DFT-PBE gives Co2PBr [P-6m2, no. 187] (remark: without LO-TO splitting) a highest zone-center phonon of 403 cm-1.
DFT-PBEsol gives Li2MnO2F [Cc, no. 9] ((001) in-plane biaxial strain of -1%) (remark: doubtful: the gap is so narrow that the bands may be inverted) a hole mass (harmonic mean over directions) of 1.682 m_e.